Calculated properties

Crystal, Space group, Case, Functional, Remark, Result, expt.
YScN2, C2/m, -, MACE-MPA-0 (machine-learned potential), without LO-TO splitting, ω_max(Γ) 611 1/cm, -
Zn₂HfSnO₆, "Cm, no. 8", -, DFT-PBE, -, volume per atom 12.8 Å³/atom, -
wurtzite MgTe, P63mc, "(10-10) surface, 16.0 Å film", HSE06@PBE, -, ionization energy 6.31 eV, -
InGaTe5, I-4, "(100) surface, 7.9 Å film", HSE06@PBE, -, "calculated direct gap Eg,dir 1.879 eV", -
ordered In₀.₅Al₀.₅P₀.₅Sb₀.₅, "P3m1, no. 156", -, DFT-PBEsol, -, length of lattice vector a 4.238 angstrom; lattice parameter c 6.953 angstrom; theoretical density 4.521 g/cm^3; mean nearest-neighbour distance 2.489 angstrom; min. internuclear distance 2.376 angstrom, -
ordered Hf₀.₅Zr₀.₅O₂, "P2₁/m, no. 11", "(010) face, 5.4 Å thick", DFT-PBE, -, E_vac − E_CBM 2.52 eV, -
wurtzite GaN, -, "(10-10) face, 8.3 Å thick", DFT-PBE, -, ionization energy 5.69 eV, GaN (P63mc): ionisation energy 7.5 eV (p-type; sum of electron affinity and band gap)
Ga4Te2SeS, P3m1, "Hg substituting for Ga (site 3 of 4), 6.25% Hg", hybrid DFT (HSE06), -, calculated largest energy gap near the Fermi level 0.754 eV; calculated electronic gap between occupied and empty levels 0.000 eV, -
HfSTe, "P6₃mc, no. 186", "sheet, layer count 2", DFT-PBE, -, density of states within about 0.2 eV of the Fermi energy 0.303 states/eV per atom, -
Ag, "Fm-3m, no. 225", "Cd on a lattice site, 1 in every 27 substituted", DFT-PBEsol, doubtful, energy of substitution -0.42 eV, -
Cs₄GaB₃Se₁₂, "P1, no. 1", -, SevenNet-0 (machine-learned potential), -, E_f -0.65 eV/atom, -
LaCuOS, "P4/nmm, no. 129", "Cl-on-S substitution, 1 in every 8 substituted", DFT-PBEsol, -, energy of substitution 1.05 eV, -
HfZrNbN3, Imm2, -, PET-OMat-S (machine-learned potential), -, lowest zone-centre optic mode frequency (negative when imaginary) 103.4 1/cm, -
ordered GaP₀.₅As₀.₅, "R3m, no. 160", "(11-20) face, 3.9 Å thick", DFT-PBE, -, E_vac − E_CBM 3.49 eV, -
Zn₅CdSe₃Te₃, "P31m, no. 157", -, DFT-PBEsol, -, calculated band-gap energy 0.56 eV, -
Zn₃Al₂O₆, "Cm, no. 8", -, DFT-PBE, -, calculated band-gap energy 1.59 eV, -
HfPtS₂Se₂, "Pm, no. 6", -, DFT (r2SCAN), -, conduction-band effective mass 0.51 m₀, -
LaCrGe₃, "P6₃/mmc, no. 194", "Mn-on-Cr substitution, dopant: Mn, 25%", DFT-PBE, -, density of states within about 0.4 eV of the Fermi energy 0.440 states/eV per atom; spin polarization ratio near the Fermi energy -11.35 %; total spin moment per cell 4.615 μ_B; highest spin moment of any atom 1.423 μ_B, -
HfO₂, "P4₂/nmc, no. 137", "(100) face, 7.1 Å thick", DFT-PBEsol, -, ionization energy 5.79 eV, -
CaSO3, Pnma, -, MACE-MPA-0 (machine-learned potential), -, Voigt–Reuss–Hill shear modulus 27.33 GPa; aggregate Young's modulus Y (VRH) 71.44 GPa; maximum zone-centre vibrational frequency of the computational cell 888.6 1/cm; Poisson's ratio νH in the Hill approximation 0.307; polycrystalline P-wave velocity 5.930 km s⁻¹; transverse elastic wave velocity in the polycrystal 3.128 km s⁻¹, -
In₃Ga₃Sb₂As₄, "Cm, no. 8", -, DFT (r2SCAN), doubtful: the gap is so narrow that the bands may be crossed or inverted, "calculated direct gap Eg,dir 0.077 eV", -
BiSbSeTe₂, "R3m, no. 160", "Ge-on-Sb substitution, 1 in every 7 substituted", PET-OMAD-S+D3(BJ) (machine-learned potential), -, energy of substitution 0.05 eV, -
AlBN2, -, "(11-20) film, about 7 Å thick ({110} on the underlying cubic axes)", DFT-PBEsol, -, ionization energy 4.87 eV, -
cubic BaCl₂, "Fm-3m, no. 225", "(111) face, 8.5 Å thick", DFT (LDA), -, calculated band-gap energy 5.01 eV, -